Calculated properties

Task: estimate the PBEsol result for hexagonal Pd6Ge2Sb (P-62m, hexagonal).
Answer: C33 163.9 GPa, C44 67.62 GPa, Poisson's ratio (Hill) 0.372, polycrystalline P-wave velocity 4.591 km/s, isotropic aggregate VS 2.073 km/s and Debye temperature from elastic wave velocities 279.4 K

Task: estimate the PBEsol result for tetragonal ZrW2MoN2 (P4mm, tetragonal).
Answer: C33 280.4 GPa, C44 92.83 GPa and Poisson's ratio (Hill) 0.346